DFT results

Crystal & Case & Theory & Remark & Result \\
\hline
W(NtBu)2(NMe2)2 adsorbed on Si(100)-(2×1), with one Cl on each dimer atom & molecular adsorption, coverage 0.42 nm⁻² & r²SCAN+rVV10 & the gap nearly closes, so it's sensitive to the cell and method & shortest nonbonded distance from adsorbate H to surface Cl 2.88 Å \\
Pt(MeCp)Me3 adsorbed on Si0.5Ge0.5(100)-(2×1), with one Cl on each dimer atom & molecular adsorption, coverage 0.82 nm⁻² & r²SCAN+rVV10 & one random arrangement of the alloy & shortest nonbonded distance from adsorbate H to surface Cl 2.82 Å; largest change in Pt-C bond length on adsorption 0.021 Å \\